DFT results

Q: What does r²SCAN-L give for In2PtAg [#123]?
A: The DOS near E_F (about ±0.2 eV) is 0.305 states/eV per atom.

Task: estimate the HSE06 result for Sc2RuPt [P4/mmm].
Answer: mean atomic volume 16.8 Å³ per atom

Q: What does r2SCAN give for Ga4AsP2Sb [#82]?
A: The mean atomic volume is 22.8 Å³ per atom.

Q: What does r²SCAN+SOC give for Nb2Pt [#140]?
A: The DOS near E_F (about ±0.2 eV) is 0.836 states/eV per atom.

Task: estimate the PBEsol result for Ba2BiTaO6 [#148] (ε_biax = -1% in the (10-10) plane).
Answer: lowest zone-center optical phonon frequency (negative if imaginary) 62.72 cm⁻¹, mean electronic dielectric constant ε_∞ 5.701 and directionally averaged long-wavelength refractive index 2.388

Q: What does HSE06 give for Li2CuVS3Se [#8]?
A: The mean atomic volume is 24.7 Å³ per atom.

Q: What does r2SCAN give for MgCu2Te2 [#166]?
A: The mean atomic volume is 22.0 Å³ per atom.

Task: estimate the HSE06 result for KAs4O6I [#191].
Answer: computed bandgap 3.56 eV

Q: What does PBEsol give for Be4SO3 [#38] (ε_biax = +1% in the (001) plane)?
A: The static dielectric constant is 9.3.

Task: estimate the PBEsol result for Ba4O3 [#215].
Answer: polycrystalline P-wave velocity 3.234 km s⁻¹, transverse sound velocity v_t of the polycrystalline aggregate 1.464 km s⁻¹ and Debye temperature (elastic) 157.1 K

Task: estimate the HSE06 result for Li2ZnSiS4 [#31].
Answer: computed lowest direct band-gap energy E_dir 4.104 eV

Q: What does PBEsol give for ordered Rb1.5K0.5Te [#115]?
A: The B_0 is 13 GPa.